Simulation summary

| crystal | space group | system | functional | result |
|---|---|---|---|---|
| scandium nitride (ScN) | P42/mnm | in the GaN lattice | r²SCAN | hole conductivity effective mass (directional harmonic mean) 1.475 m_e |
| Na2MgTiS4 | I-42m | - | r²SCAN | hole conductivity effective mass (directional harmonic mean) 0.928 m_e; modulus of rigidity (Hill average) 10.39 GPa; Young's modulus E in the Hill approximation 28.30 GPa; elastic stiffness constant C11 43.97 GPa; elastic stiffness constant C12 28.93 GPa |